PBEsol run on Al2PAs (R3m), (11-20) surface, 3.9 Å film finished: mean distance to the nearest neighbour = 2.336 Å, distance between the film's outermost nuclei = 2.576 Å, shortest distance between two atoms = 2.292 Å
PBE run on GaAlNAs (P3m1), (11-20) surface, 9.0 Å film finished: surface energy = 0.0 J/m²
TPSS run on GeSi7 (R3m), gallium dopant on a silicon site (GaSi) (site 7 of 7), 1-in-28 replacement (remark: doubtful: it includes the strain energy of another functional's geometry) finished: substitution energy = 0.7 eV
PBEsol run on (11-20)-oriented WC-type molybdenum monophosphide surface, t_film = 6.4 Å finished: work function = 4.6 eV
PBEsol run on GeMnP2Se6, neutral selenium vacancy (VSe) in a sheet, 30-atom supercell, elemental reference states finished: formation energy = 0.6 eV
PBE run on CdMg2O5Zn2 (R3m), manganese dopant on a zinc site (MnZn) (site 1 of 2), 25% Mn substitution (remark: doubtful: the moment doesn't fit the electron count, so bands are partly filled on this k-mesh) finished: net spin moment of the cell = 4.812 μB, largest spin moment on one atom = 4.246 μB
PBEsol run on PdSbSc, (110)-oriented film, slab thickness of about 9 Å, indexed in the ordered cell, Sb atoms nearest the surface replaced with Cd finished: work function = 4.0 eV
Stillinger-Weber (force field) run on CdHgSeTe (P3m1) finished: volume = 31 Å³ per atom
vdW-DF-C09 run on AlAsGaIn2Sb3 (Cm) finished: theoretical band gap = 0.0 eV
r²SCAN run on GaTh2 (I4/mcm), zinc dopant on a gallium site (ZnGa), 1-in-8 replacement finished: lattice constant a = 7.577 Å, lattice constant c = 5.776 Å, mean distance from the doped site to its 10 nearest neighbours = 3.138 Å, change in volume per atom = -0.408 %
MACE-MPA-0 (machine-learned potential) run on AlAs3Ga2 (Imm2), zinc dopant on a gallium site (ZnGa), 1-in-10 replacement finished: substitution energy = 0.4 eV
PBE0@PBE run on CdHg3Sb4S8Cl4 (Pm) finished: theoretical band gap = 2.7 eV
PBEsol run on HfTiSi2 (P21/m), (010) surface, 3.7 Å film finished: density of states within about 0.2 eV of the Fermi level = 0.717 states/eV per atom
PET-OMat-S (machine-learned potential) run on Sc5InN6 (Cmmm), Ti substituting for Sc (site 1 of 3), 1 in 10 finished: substitution energy = 0.6 eV
r²SCAN run on calcite-type indium(III) borate, nitrogen dopant on an oxygen site (NO), 16.7% N substitution (remark: doubtful) finished: largest spin moment on one atom = 0.604 μB
PBEsol run on (11-20)-oriented wurtzite zinc monoselenide surface (P63mc), t_film = 4.0 Å finished: mean distance to the nearest neighbour = 2.361 Å, distance between the film's outermost nuclei = 2.343 Å, shortest distance between two atoms = 2.361 Å